Computed values

monoclinic hafnium(IV) oxide [P21/c], Mo_i, charge +3, spin 1/2, about C1 symmetry, nucleus: Mo with 7 O at 2.03 to 2.29 Å and 1 Hf at 2.50 Å, part of the defect and with the most spin | r²SCAN on HSE06 geometries (remark: transition-metal guests' couplings missed their lab check; the orbital term is left out, and may be large) | isotropic ⁹⁵Mo hyperfine coupling a: 37.2 MHz | axial ⁹⁵Mo hyperfine coupling b (A∥ = a + 2b): -23.0 MHz